When a Ga atom (bonded to 5 O; 2.60 Å from the defect) at interstitial H (charge -1; as a hydroxyl; nearest metals Ga at 2.4 Å, Ga at 2.6 Å, Zn at 2.9 Å, In at 2.9 Å and Zn at 3.0 Å) in amorphous InGaZnO₄ is calculated with DFT-r2SCAN (remark: not checked against measurements; a learned potential made the glass; it may ionize in a larger cell; metals trap two of the electrons, and in HSE06 such forms are almost never as stable as charge +1; includes a lasting rearrangement of the glass; without the cell's charged background, about 0.2 eV higher per unit of positive charge; with the core hole its sign may differ), the initial-state Ga 1s binding energy relative to the average for gallium in the defect-free film is 0.29 eV and the change in the atom's initial-state Ga 1s binding energy on introducing the defect is 0.19 eV.
When a Sb_{Mg} center in MgO (q = +3, n_def = 1 × 10²⁰ cm⁻³, no scattering by free carriers) is calculated with HSE06 (partly with r²SCAN force constants) + T-matrix and Boltzmann transport (remark: the same calculation in r2SCAN missed its lab check on dopants that give free carriers; the defect's scattering is probably a little low), the average defect scattering rate of 2 THz phonons from the force-constant difference alone is 0.79 ns⁻¹, the average defect scattering rate of 3 THz phonons from the force-constant difference alone is 3.5 ns⁻¹, the average defect scattering rate of 4 THz phonons from the force-constant difference alone is 7.9 ns⁻¹, the average defect scattering rate of 6 THz phonons from the force-constant difference alone is 67 ns⁻¹, the average defect scattering rate of 8 THz phonons from the force-constant difference alone is 140 ns⁻¹ and the average defect scattering rate of 12 THz phonons from the force-constant difference alone is 230 ns⁻¹.
We ran ωB97M-V//ωB97X-D3(BJ) on the reactant complex of the gas-phase reaction Al(CH3CH(CH3)O)(CH3)2 + cyclo[NHSiH2NHSiH2] → Al(cyclo[NSiH2NHSiH2])(CH3)2 + CH3CH(CH3)OH (singlet; second reactant: a molecular model of a silazane ring of two Si; surface modeled: silicon nitride) (remark: not checked against measurements; a structure keeps a stray imaginary mode) and found that its enthalpy change from the free reactants at 298 K is -93.4 kJ mol⁻¹.
We ran r²SCAN+rVV10 on the band of the skeletal bend at N bonded to two C and Hf (mixed with the torsion of CH3 bonded to N; torsion of CH3 bonded to C; one mode per cell) at the reacting site before the step O-H* + O-Hf(NEtMe)3* → (O)2Hf(NEtMe)2* + HNEtMe (earlier: Hf(NEtMe)4 binds at O-H and loses NEtMe as HNEtMe) on amorphous SiO₂ with 4.1 OH/nm² (supercell cross-section 1.5 nm²) (remark: not checked against measurements; one small patch, and a learned potential made the glass; less sure, as it couples to atoms that were held) and found that its IR intensity per cell from the dynamic dipole normal to the surface is 15 km/mol.
We ran optB88-vdW//rev-vdW-DF2 on BH₃* → BH₂* + H* on Rh(111) precovered with 7.0 Cl/nm² (cell cross-section 1.01 nm^2) (remark: the same calculation in rev-vdW-DF2 missed its lab check on clean surfaces' barriers; any barrier to entering the layer is left out) and found that its apparent activation energy relative to the gas-phase reactant is -1.26 eV.
When the gas-phase dissociation PdI2 → PdI + I is calculated with PBE0-D3(BJ)//ωB97X-D3(BJ) (remark: not checked against measurements; includes a large, rough spin-orbit shift), the energy required to break the bond at T = 0 K is 1.62 eV.
We ran ωB97M-V//ωB97X-D3(BJ) on the gas-phase dissociative electron attachment e⁻ + Zr(NH2)(NMe2) → Zr(NMe2) + NH2⁻ (remark: not checked against measurements; a ground state's spin is unsure; spin-contaminated) and found that its thermochemical threshold at 0 K is 3.58 eV.
We ran rev-vdW-DF2 on Al(N(CH3)2) adsorbed on Al/Ni-terminated NiAl(110) precovered with 6.4 O per nm² (cell cross-section 0.94 nm^2) (remark: the search may have missed a lower arrangement of the layer) and found that its net QTAIM charge on the adsorbate is 1.53 e, its work function change upon adsorption, ΔΦ is -0.88 eV and its largest harmonic frequency of the adsorbed species is 2982 1/cm.